ZrCuInBi (space group P4/nmm), (100) surface, 6.3 Å film
functional: GGA-PBE
density of states within about 0.2 eV of the Fermi energy: 0.629 states/eV per atom

TiSi(100) surface (space group Cmmm), 10.9 Å thick layer
functional: LDA
remark: doubtful
density of states within about 0.2 eV of the Fermi energy: 0.648 states/eV per atom

MoTiN(110) surface (space group I41md), 7.4 Å thick layer
functional: GGA-PBEsol
density of states within about 0.2 eV of the Fermi energy: 0.836 states/eV per atom

InTaS2(11-20) surface (space group P-6m2), 5.0 Å thick layer
functional: GGA-PBEsol
remark: doubtful
density of states within about 0.2 eV of the Fermi energy: 0.525 states/eV per atom

Sn4CuAu3(100) surface (space group C2/m), 10.8 Å thick layer
functional: PBE+D3
density of states within about 0.2 eV of the Fermi energy: 0.460 states/eV per atom

Nb2TaCN2(001) surface (space group Immm), 14.2 Å thick layer
functional: GGA-PBE
remark: doubtful
density of states within about 0.2 eV of the Fermi energy: 0.442 states/eV per atom

Fe(111) surface (space group Fm-3m), 11.8 Å thick layer
functional: GGA-PBE
remark: doubtful
density of states within about 0.2 eV of the Fermi energy: 1.936 states/eV per atom

CuPt-ordered Ga2AsSb
functional: PBE+D3(BJ)
remark: doubtful
density of states within about 0.2 eV of the Fermi energy: 0.023 states/eV per atom

GaTlSeTe (space group R3m)
functional: LDA
density of states within about 0.2 eV of the Fermi energy: 0.127 states/eV per atom

NiCoSi4(100) surface (space group Pmmn), 5.7 Å thick layer
functional: r²SCAN
remark: doubtful
density of states within about 0.2 eV of the Fermi energy: 0.479 states/eV per atom

Bi2Te3-type In2Te3, two-dimensional crystal, 1-layer-thick film
functional: LDA
density of states within about 0.2 eV of the Fermi energy: 0.407 states/eV per atom

TiS (space group P-6m2), (11-20) surface, 11.3 Å film
functional: GGA-PBEsol
density of states within about 0.2 eV of the Fermi energy: 0.828 states/eV per atom

NbTiZrN3 (space group Imm2)
functional: rev-vdW-DF2
density of states within about 0.2 eV of the Fermi energy: 0.402 states/eV per atom

MoZrN2 (space group P-6m2)
functional: GGA-PBE
density of states within about 0.2 eV of the Fermi energy: 0.430 states/eV per atom
Fermi-surface average of vF: 4.472 10⁵ m/s
Voigt–Reuss–Hill shear modulus: 69.08 GPa
Hill-averaged Young's modulus: 189.1 GPa
elastic stiffness coefficient c11: 325.7 GPa
elastic stiffness coefficient c12: 253.5 GPa

Pt3Se5S (space group R3)
functional: LDA
remark: doubtful
density of states within about 0.2 eV of the Fermi energy: 0.224 states/eV per atom

Fe2CoNi (space group Pmmm), (110) surface, 4.1 Å film
functional: GGA-PBE
density of states within about 0.2 eV of the Fermi energy: 1.057 states/eV per atom
spin polarization near EF: -63.14 %
maximum spin magnetic moment on a single atom: 2.880 Bohr magnetons

Fe2Mn (space group Fmmm)
functional: GGA-PBE
density of states within about 0.2 eV of the Fermi energy: 1.163 states/eV per atom
Fermi-surface average of vF: 2.976 10⁵ m/s
spin polarization near EF: 48.42 %
maximum spin magnetic moment on a single atom: 2.146 Bohr magnetons

rutile MoO2 (space group P42/mnm), (100) surface, 11.7 Å film
functional: LDA
density of states within about 0.2 eV of the Fermi energy: 0.955 states/eV per atom
spin polarization near EF: 14.39 %
maximum spin magnetic moment on a single atom: 1.177 Bohr magnetons

B2 FeCo(110) surface, 8.0 Å thick layer
functional: GGA-PBEsol
density of states within about 0.2 eV of the Fermi energy: 0.665 states/eV per atom
spin polarization near EF: -58.78 %
maximum spin magnetic moment on a single atom: 2.839 Bohr magnetons

bcc In(001) surface, 5.6 Å thick layer
functional: GGA-PBEsol
density of states within about 0.2 eV of the Fermi energy: 0.599 states/eV per atom

SnGeSi (space group P3m1)
functional: optB86b-vdW
density of states within about 0.2 eV of the Fermi energy: 0.051 states/eV per atom

ScGe(010) surface (space group Cmcm), 10.1 Å thick layer
functional: GGA-PBE
density of states within about 0.2 eV of the Fermi energy: 0.595 states/eV per atom

RhMnP4(110) surface (space group P2/m), 7.3 Å thick layer
functional: PBE+rVV10L
remark: doubtful
density of states within about 0.2 eV of the Fermi energy: 0.668 states/eV per atom

orthorhombic FeB4(010) surface, 7.9 Å thick layer
functional: r2SCAN+rVV10
density of states within about 0.2 eV of the Fermi energy: 0.298 states/eV per atom
spin polarization near EF: -31.43 %
maximum spin magnetic moment on a single atom: 1.134 Bohr magnetons

Al4AuPd(11-20) surface (space group R-3m), 8.5 Å thick layer
functional: GGA-PBE
density of states within about 0.2 eV of the Fermi energy: 0.440 states/eV per atom

AgLi(001) surface (space group I41/amd), 7.5 Å thick layer
functional: PBEsol+D3
remark: doubtful
density of states within about 0.2 eV of the Fermi energy: 0.269 states/eV per atom

C40 VSi2(0001) surface (space group P6222), 10.5 Å thick layer
functional: LDA
density of states within about 0.2 eV of the Fermi energy: 0.851 states/eV per atom
spin polarization near EF: -1.84 %
maximum spin magnetic moment on a single atom: 0.408 Bohr magnetons

AgCoFe2(110) surface (space group Pmmm), 4.3 Å thick layer
functional: GGA-PBE
density of states within about 0.2 eV of the Fermi energy: 1.075 states/eV per atom
spin polarization near EF: -72.30 %
maximum spin magnetic moment on a single atom: 2.820 Bohr magnetons

CuBr2 (space group C2/m), two-dimensional crystal, 1-layer-thick film
functional: PBE+D3(BJ)
density of states within about 0.2 eV of the Fermi energy: 0.889 states/eV per atom

TiHfSi2 (space group P21/m)
functional: PW91
density of states within about 0.2 eV of the Fermi energy: 0.271 states/eV per atom

Al3Rh(111) surface (space group Pm-3m), 8.9 Å thick layer
functional: GGA-PBE
density of states within about 0.2 eV of the Fermi energy: 0.399 states/eV per atom

Cu(110) surface, 11.3 Å thick layer
functional: LDA (VWN)
density of states within about 0.2 eV of the Fermi energy: 0.286 states/eV per atom